Calculated properties

Task: estimate the optB88-vdW result for a nanosheet of CdI2-type HfS2 (layer count 4).
Answer: CBM depth below vacuum 5.4 eV

Q: What does PBE+D3(BJ) give for Ge2MgO6Zn [R3]?
A: The me* is 0.28 m0.

Task: estimate the PET-OMat-S (machine-learned potential) result for HLaS [P4/nmm].
Answer: E_f -1.6 eV atom⁻¹

Task: estimate the MS2 result for a sheet of SnPbPt2S3Se5 (remark: doubtful).
Answer: ionization potential (IP) 6.0 eV

Q: What does GGA-PBEsol give for Co2PtCu4 [R3m] (under -3.6% of biaxial strain in the (0001) plane)?
A: The near-Fermi-level density of states (DOS, window half-width ≈ 0.4 eV) is 0.760 states/eV per atom, the near-EF spin polarization is -53.76 % and the largest atomic spin magnetic moment is 1.680 Bohr magnetons.

Task: estimate the GGA-PBE result for the (10-10) face of cinnabar-type HgSe (t_film = 6.1 Å).
Answer: ionization potential (IP) 5.2 eV
Measurements on HgSe (F-43m) find an ionisation energy of 5.8 eV (photoelectric threshold).

Task: estimate the MACE-MPA-0 (machine-learned potential) result for CdO8Sn2Zn3 [Pm] (remark: doubtful: the cell and its end members may not have kept one structure).
Answer: mixing energy relative to Cd2SnO4 and Zn2SnO4 in the Pbam structure 33.95 meV per atom

Q: What does GGA-PBEsol give for a v_Hf^0 center (next to 2 C and 4 N) in CHf4N3 [Pm-3m] (32-atom supercell)?
A: The near-Fermi-level density of states (DOS, window half-width ≈ 0.4 eV) is 0.220 states/eV per atom.